Simulation summary

Q: What does r²SCAN give for an O vacancy with added 2 F near the interface of La-doped HfO2/SiO2 on Si(001) (0.2 Å into the amorphous HfO2 from interface 2, the first interface of SiO2 with HfO2) (remark: one site in one model; shallow levels aren't counted)?
A: The charge state of lowest formation energy over the whole Si band gap is 0.00 e.

Task: estimate the TASK result for interstitial Si near the interface of SiO2 on Si(001) (model 3) (2.3 Å into the amorphous SiO2 from interface 1, bonded to 2 O + 2 Si at charge +2, bonded to 3 Si at charge -2) (remark: one site in one model; shallow levels aren't counted; includes a wider rearrangement of the stack; the defect moves or rebonds away from this site).
Answer: charge state of lowest formation energy over the whole Si band gap 0.00 e